Calculated properties

According to r2SCAN+rVV10, a TiN(001)/P4mm-PbZr0.5Ti0.5O3(001)/TiN(001) capacitor under short-circuit boundary conditions (17 cation planes thick, ending in PbO, ordered alloy, rock-salt TiN strained to fit the film, abrupt single-domain model, at the interface that the polarization points away from) (remark: not checked against measurements; the electrode is strained by up to 5.5%) has an areal density of contacts from the film's O to the electrode's Ti of 6.3 per nm², a shortest length of contacts from the film's O to the electrode's Ti of 1.76 Å, a mean length of contacts from the film's O to the electrode's Ti of 1.78 Å, an areal density of contacts from the film's Pb to the electrode's Ti of 18.9 per nm², a shortest length of contacts from the film's Pb to the electrode's Ti of 3.15 Å and a mean length of contacts from the film's Pb to the electrode's Ti of 3.50 Å.